{"formula": "low-density a-InGaZnO4 model with ρ = 5.24 g·cm⁻³", "case": "O atom (neighbours Ga at 1.80 Å (which has 4 O), Zn at 1.93 Å (4 O), Zn at 1.93 Å (4 O); 2.57 Å from the defect) at an O vacancy holding one H (charge +1; as H on metal; the missing O was bonded to 1 Ga and 2 Zn; nearest metals Ga at 1.6 Å, Zn at 2.0 Å, Zn at 2.1 Å, Zn at 3.4 Å and Ga at 3.6 Å)", "xc": "LAK ΔSCF on r²SCAN geometries", "remark": "not checked against measurements; a learned potential made the glass; without the cell's charged background, about 0.2 eV higher per unit of positive charge", "core-level O 1s binding-energy shift (relative to its element's mean in the defect-free film) [eV]": 0.29}
{"formula": "amorphous SiO2 with 4.1 OH per 100 Å² of surface", "case": "MoO2Cl2 adsorbed on a full inhibitor layer of ethanol (bound by EtOH + OH* → C2H5O* + H2O; 3.4 per nm²), less one molecule per cell,, in-plane cell area 1.45 nm²", "xc": "transition-state theory on ωB97M-V//r²SCAN+rVV10", "remark": "not checked against measurements; one patch of a glass that a learned potential made; the slab has a lower form; with estimated vibrations", "Arrhenius activation energy of molecular desorption (400 °C) [eV]": 0.70, "log10 of the rate constant of molecular desorption in s⁻¹ (250 °C)": 10.7, "log10 of the rate constant of molecular desorption in s⁻¹ (400 °C)": 12.2, "log10 of the rate constant of molecular desorption in s⁻¹ (550 °C)": 13.1}